First-principles data

Calculations on the gas-phase dissociation MoCl4(thf)2 → MoCl3(thf)2 + Cl (thf: tetrahydrofuran) with B2GP-PLYP-D3(BJ)//ωB97X-D3(BJ) (remark: not checked against measurements) yield a bond dissociation energy at 0 K of 3.03 eV.
Calculations on an Al atom (bonded to 4 O at 1.79 to 2.08 Å; 1.9 Å from the defect's centre; 2.9 Å into the amorphous Al2O3 from the electrode's outer plane) at an O vacancy (3.7 Å into the amorphous Al2O3 from the electrode's outer plane) in a stack of Mo(110)/amorphous Al2O3/Mo(110) with an excess of 6.2 O atoms nm⁻² with PBEsol ΔSCF on r2SCAN geometries (remark: atoms' shifts narrowly missed their lab check; one small model of the interface; the stack has a lower, rebuilt form; a final state screened by an electron from the metal, up to 1 eV under the poorly screened one; the oxide's binding energies are probably too high) yield a core-level Al 2p binding energy (from the Fermi level, calibrated to one measured line) of 75.06 eV.
Calculations on the reaction SiH2Cl2* → SiH2Cl* + Cl* on Si-terminated IrSi(011) (axes b < a < c) precovered with 2.5 CH2CHCH2 per nm² (simulation cell of 1.57 nm² in the surface plane) with rev-vdW-DF2 (remark: DFT didn't follow the whole path) yield a Si-Cl distance in the transition state (breaking bond) of 2.12 Å, a magnitude of the transition state's imaginary frequency (rigid slab) of 77 cm-1, a net Bader charge on the adsorbate in the transition state of -0.07 e and a zero-point correction to the forward barrier of -0.02 eV.
With HSE06 on r2SCAN geometries, we obtain for a Ga atom (with a share of the trapped electrons; neighbours O at 1.89, 1.92 and 2.08 Å; nearest metal Ga at 2.54 Å; 1.28 Å from the defect) at an O vacancy with one H 2.9 Å away (charge -1; as H on metal; the missing O was bonded to 3 Ga; the metals nearest to the vacant site are Ga at 1.3 Å, Ga at 1.6 Å, Ga at 2.6 Å, Ga at 3.5 Å and Ga at 3.5 Å) in amorphous Ga2O3 (remark: such values missed their lab check; a learned potential made the glass; metals trap two of the electrons) a quadrupole coupling C_Q of ⁷¹Ga of -34.6 MHz and a field-gradient asymmetry η of 0.75.
With r2SCAN on HSE06 geometries, we obtain for the point defect Hg_Si in alpha-quartz SiO2 (space group #154) (charge +1, spin 3/2, about C1 symmetry, nucleus: O with 1 Si at 1.62 Å and 1 Hg at 1.93 Å, 2.97 Å from the atom with the most spin) (remark: a lower, rearranged state exists; the ground state is unsure; in a test radical the isotropic part was over 25% off the all-electron value) an isotropic ¹⁷O hyperfine coupling a of -8.83 MHz and an axial ¹⁷O hyperfine coupling b (A∥ = a + 2b) of -10.0 MHz.
With ωB97M-V//r2SCAN+rVV10, we obtain for the reaction NH3(g) → NH2* + H* (dissociative adsorption; NH2 goes to the Ga atom and H to the As atom) at two bonded surface atoms (bare Ga and bare As) on clean GaAs(110) (1.35 nm² cell) (remark: r2SCAN+rVV10 missed its lab check on barriers) an activation barrier (from the adsorbed state) of 2.32 eV, a transition-state energy (relative to the separated reactants) of 0.99 eV and a reverse barrier of 1.20 eV.
With rev-vdW-DF2, we obtain for the reaction CoCl2* → CoCl* + Cl* on Co/Si-terminated CoSi(100) precovered with 3.4 N(CH3)2 per nm² (1.17 nm² cell) (remark: this method missed its lab check on clean surfaces' barriers) an activation barrier from the adsorbed reactant of 0.42 eV, a reverse activation barrier from the separately adsorbed products of 1.07 eV, an energy of the transition state relative to the gas-phase reactant of -2.95 eV and an energy of the transition state less that on the clean surface, both relative to the gas of 0.38 eV.
With r2SCAN on HSE06 geometries, we obtain for the (Mg_Si–C_Si) defect complex in 4H-SiC (4H polytype, charge -1, spin 1/2, on the quasi-cubic site of Si and the quasi-cubic site of Si, about C1 symmetry, nucleus: Si with 4 C at 1.86 to 1.93 Å, 1.93 Å from the atom with the most spin, mean of 2 alike) (remark: the isotropic part lacks core polarization) an isotropic ²⁹Si hyperfine coupling a of 27.0 MHz and an axial ²⁹Si hyperfine coupling b (A∥ = a + 2b) of 0.61 MHz.